Calculated properties

Calculations on vacant O site near the boundary between non-crystalline Al2O3 and non-crystalline InGa3Zn2O8 (0.7 Å into the amorphous Al2O3 from interface 1, at a site bonded to 3 Al) with HSE06 (remark: one site in one model; one charge is only metastable; a lower structure may be missing; this method missed its lab check; includes rebonding) yield a vertical level above valence band of amorphous InGa3Zn2O8 (charge +1 to +2) of 1.79 eV, a relaxation energy after the vertical transition (charge +1 to +2) of 2.77 eV and a mass-weighted displacement ΔQ between the charge states (+2/+1) of 11.5 amu^½ Å.